First-principles data

[PBEsol+DMFT] V2HfSe4 in #74: maximum long-time d-shell magnetic moment in the paramagnetic phase = 2.950 μB, instantaneous d-shell moment (maximum over sites) = 3.108 μB
[PBEsol+DMFT] GaRhSr in #129, biaxial ε_∥ = -1.5%, (001) plane: maximum long-time d-shell magnetic moment in the paramagnetic phase = 0.000 μB, instantaneous d-shell moment (maximum over sites) = 1.115 μB, quasiparticle mass enhancement = 1.030
[PBEsol+DMFT] TiCo2Si in Fm-3m: maximum long-time d-shell magnetic moment in the paramagnetic phase = 0.450 μB, instantaneous d-shell moment (maximum over sites) = 1.423 μB, quasiparticle mass enhancement = 1.800
[PBEsol+DMFT] cubic Al3Ti: maximum long-time d-shell magnetic moment in the paramagnetic phase = 0.173 μB, instantaneous d-shell moment (maximum over sites) = 1.655 μB, quasiparticle mass enhancement = 1.131
[PBEsol+DMFT] TaNiGe2 in P4/mmm: maximum long-time d-shell magnetic moment in the paramagnetic phase = 0.104 μB, instantaneous d-shell moment (maximum over sites) = 0.970 μB, quasiparticle mass enhancement = 1.079
[PBEsol+DMFT] NiP2O6 in #12: maximum long-time d-shell magnetic moment in the paramagnetic phase = 1.861 μB, instantaneous d-shell moment (maximum over sites) = 1.899 μB
[PBEsol+DMFT] TaVGe4 in #12: maximum long-time d-shell magnetic moment in the paramagnetic phase = 0.203 μB, instantaneous d-shell moment (maximum over sites) = 1.901 μB, quasiparticle mass enhancement = 1.147
[PBEsol+DMFT] Cu4PtCoMg2 in #139 (remark: not the ground state): maximum long-time d-shell magnetic moment in the paramagnetic phase = 1.025 μB, instantaneous d-shell moment (maximum over sites) = 1.527 μB, quasiparticle mass enhancement = 2.874